Computed values

Task: estimate the ωB97M-V/SMD//B3LYP-D4 with 12 explicit outer waters and a learned potential's vibrations result for the aqueous conversion of [Cu(C2H4NO2)(H2O)] (T-shaped, singlet, ligand bound by 1 amine N and 1 carboxyl O) to [Cu(C2H4NO2)(H2O)3] (tetrahedral, singlet, ligand bound by 1 amine N) (balanced by liquid water; ligand, in any protonation state: glycinate) (remark: not checked against measurements; unsure by about 10 kJ/mol).
Answer: standard Gibbs energy change at 25 °C 19.0 kJ/mol

Task: estimate the r²SCAN+rVV10 result for SiMe3(OH) adsorbed on hydroxylated α-Al2O3(0001), with 15.3 bridging OH per nm² (not dissociated, surface concentration 0.73E14 cm-2).
Answer: shortest hydrogen bond (O-H···O, from the adsorbate's H to the acceptor) 1.58 Å and largest change in O-H bond length on adsorption 0.047 Å

Q: What does r2SCAN meta-GGA give for Sn_C at a 60-degree perfect dislocation in C [Fd3̄m, #227] (Burgers vector 1/2⟨110⟩, line along ⟨110⟩, glide plane (111), core structure: glide set, with a 5/7 ring and its core atoms paired along the line, one defect per 10.1 Å of line) (remark: this method missed its lab check in Si)?
A: The binding energy to the dislocation (positive if they attract, charge 0) is 7.87 eV.

Q: What does r2SCAN meta-GGA give for an N vacancy in a stack of amorphous Al2O3 between TaN(001) electrodes with 4.8 more O per nm² (in the electrode's outer plane at interface 1, at a site bonded to 5 Ta, 8.0×10¹³ per cm²) (remark: one site in one model)?
A: The shortest distance across the vacancy, Ta-Ta is 2.87 Å.

Task: estimate the r²SCAN on r²SCAN+rVV10 geometries result for the reaction Si-H + NH3 → Si-NH2 + H2 of one molecule with one Si-H bond in hydrogenated amorphous silicon nitride (SiN:H) with 20% H (modelled as Si44N62H26) (at one 1.46 Å bond picked as typical, with the attacked Si bonded to 1 H and 3 N, and the leaving H to 1 Si) (remark: the same calculation in r2SCAN+rVV10 missed its lab check on reaction energies; the glass is a bond-switching model).
Answer: reaction energy (from the free gas and the empty glass, with the by-product removed to the gas, negative if favourable) -0.29 eV

Q: What does r²SCAN+rVV10 give for monoclinic (P21/c) Hf0.5Zr0.5O2 with Ba on 6.25% of the cation sites and compensating vacancies on 3.12% of the O sites (stress-free, one quasi-random Hf15Zr15Ba2O62 cell) (remark: not checked against measurements)?
A: The mean optical permittivity is 4.71.

Q: What does r²SCAN+rVV10 give for HexSH adsorbed on bare θ-TaN(0001), ending in Ta (not dissociated, surface concentration 1.12E14 cm-2) (remark: this method missed its lab check; the surface is metastable, as it has a lower form; at best metastable, as a reacted form is lower in r2SCAN+rVV10)?
A: The adsorption energy (negative if bound) is -2.79 eV.

Task: estimate the harmonic transition-state theory on r²SCAN+rVV10//rev-vdW-DF2 result for the surface dissociation step CH₃CCH* + * → CH₃CC* + H* on Al/Ni-terminated NiAl(110) (remark: the same calculation in rev-vdW-DF2 missed its lab check on barriers).
Answer: log10 of the forward rate constant in s⁻¹ (200 °C) 1.3, log10 of the forward rate constant in s⁻¹ (300 °C) 3.5, log10 of the forward rate constant in s⁻¹ (400 °C) 5.1, log10 of the backward rate constant in s⁻¹ (300 °C, per site at unit coverages) 5.1 and log10 of the reaction probability per collision from the gas (300 °C) 0.0

Task: estimate the HSE06 on r²SCAN geometries result for an O atom (bonded to 4 In; 3.42 Å from the defect) at an O vacancy (charge +2; the missing O was bonded to 3 In and 1 Ga; nearest metals In at 2.4 Å, In at 2.4 Å, In at 2.7 Å, Ga at 3.0 Å and Ga at 3.5 Å) in amorphous In-Ga-O with In:Ga = 3:1 (remark: such values missed their lab check; a learned potential made the glass; includes a lasting rearrangement of the glass).
Answer: quadrupole coupling C_Q of ¹⁷O -2.23 MHz

Q: What does r²SCAN+rVV10 give for the reaction H2O(g) → OH* + H* (dissociative adsorption) at neighbouring atoms of two dimers in one row (bare Si and bare Si) on clean Si(001)-(2×1) (2.36 nm² supercell) (remark: not checked against measurements; the path was followed in a higher electronic state)?
A: The reaction energy (from the separated reactants to the product) is -2.62 eV.

Task: estimate the RPBE//rev-vdW-DF2 result for SiBr₃N(CH₃)₂(ads) → SiBr₂N(CH₃)₂(ads) + Br(ads) on TiSi(210) (Si termination, b < c < a setting) (remark: the saddle is mainly another motion than the bond's breaking; the reactant is unbound in this method, so this means little).
Answer: activation barrier from the adsorbed reactant 0.59 eV

Q: What does scalar-relativistic PBE0 give for an isolated pair of neutral He and Y atoms (lowest electronic state found, relative to the separate atoms) (remark: not checked against measurements)?
A: The interaction energy (0.7 Å apart) is 77.31 eV, the interaction energy (0.8 Å apart) is 50.35 eV, the interaction energy (0.9 Å apart) is 33.81 eV, the interaction energy (1 Å apart) is 23.03 eV, the interaction energy (1.1 Å apart) is 15.69 eV and the interaction energy (1.2 Å apart) is 10.63 eV.